First-principles data

solid Y(thd)3(bipy), molecular crystal, space group P-1, Z = 2 in the primitive cell, hypothetical structure based on the Dy analogue
functional: PBE0-D4//rev-vdW-DF2
remark: the same calculation in rev-vdW-DF2 missed its lab check on differences between like compounds
static energy of sublimation ΔE_sub, phonons and molecular vibrations excluded: 174.1 kJ/mol
ΔH_subl at T = 298 K: 169.8 kJ/mol
DFT-D4 dispersion term in the electronic sublimation energy: 219.2 kJ/mol

solid Fe(C12H28N2)Cl2 (C12H28N2 has SMILES CN(CCN(C)C(C)(C)C)C(C)(C)C), molecular solid, C2/c, 2 f.u. per primitive cell
functional: rev-vdW-DF2
remark: this method missed its lab check on differences between like compounds; this functional's sublimation energies depend on the pseudopotentials
static energy of sublimation ΔE_sub, phonons and molecular vibrations excluded: 144.4 kJ/mol
approximate solid-to-gas enthalpy change at 298 K (static energy change − 2RT): 139.5 kJ/mol
energy cost of breaking up the lattice into free molecules without geometry relaxation: 151.1 kJ/mol
energy of the gas-phase optimised molecule relative to the isolated molecule in its crystal conformation: -6.7 kJ/mol

solid C8H20Sb2 (SMILES C[CH2][Sb]([CH2]C)[Sb]([CH2]C)[CH2]C), molecular crystal, space group P21/c, 4 formula units per primitive cell
functional: r²SCAN+rVV10//rev-vdW-DF2
remark: the same calculation in rev-vdW-DF2 missed its lab check on differences between like compounds; the crystal's bond lengths may be wrong, to judge by measurements; the crystal's structure is less sure, from a coarse mesh
static energy of sublimation ΔE_sub, phonons and molecular vibrations excluded: 112.1 kJ/mol
ΔH_subl at T = 298 K: 109.8 kJ/mol

sublimation 1/2 Ir2(cod)2Cl2(s) → IrC8ClH12(g), molecular crystal, space group Pbca, Z = 8
functional: r²SCAN-D4//rev-vdW-DF2
remark: the same calculation in rev-vdW-DF2 missed its lab check on differences between like compounds
static energy of sublimation ΔE_sub, phonons and molecular vibrations excluded: 192.6 kJ/mol
approximate solid-to-gas enthalpy change at 298 K (static energy change − 2RT): 187.6 kJ/mol

sublimation 1/2 Zr2(C7H17N2O)2(OEt)6(s) → ZrC13H32N2O4(g) (C7H17N2O has SMILES CN(C)CC([O-])CN(C)C), hypothetical P-1 molecular crystal with the packing of its Ti counterpart, primitive cell with Z = 2, disorder represented by an ordered model
functional: PBE0-D4//rev-vdW-DF2
remark: the same calculation in rev-vdW-DF2 missed its lab check on differences between like compounds
static energy of sublimation ΔE_sub, phonons and molecular vibrations excluded: 145.4 kJ/mol
approximate solid-to-gas enthalpy change at 298 K (static energy change − 2RT): 140.4 kJ/mol

solid Zr(C11H20N3)(iPr-guan)(NMe2)2 (C11H20N3 has SMILES CC(C)(C)n1ccn(C(C)(C)C)c1=[N-]), hypothetical molecular crystal, packing as in the Ti analogue, space group P212121, 4 formula units per primitive cell
functional: r²SCAN+rVV10//rev-vdW-DF2
remark: the same calculation in rev-vdW-DF2 missed its lab check on differences between like compounds
static energy of sublimation ΔE_sub, phonons and molecular vibrations excluded: 153.1 kJ/mol
approximate solid-to-gas enthalpy change at 298 K (static energy change − 2RT): 148.2 kJ/mol

solid C6H17BClN (SMILES CC[N+]([BH2-]Cl)(CC)CC), crystal of discrete molecules, P21, 2 f.u. per primitive cell
functional: PBE0-D4//rev-vdW-DF2
remark: the same calculation in rev-vdW-DF2 missed its lab check on differences between like compounds
static energy of sublimation ΔE_sub, phonons and molecular vibrations excluded: 87.7 kJ/mol
ΔH_subl at T = 298 K: 82.6 kJ/mol
DFT-D4 dispersion term in the electronic sublimation energy: 73.6 kJ/mol

solid Os(C5Me5)H5, molecular crystal, space group P21212, 4 formula units per primitive cell
functional: r²SCAN+rVV10//rev-vdW-DF2
remark: the same calculation in rev-vdW-DF2 missed its lab check on differences between like compounds
static energy of sublimation ΔE_sub, phonons and molecular vibrations excluded: 96.3 kJ/mol
ΔH_subl at T = 298 K: 90.7 kJ/mol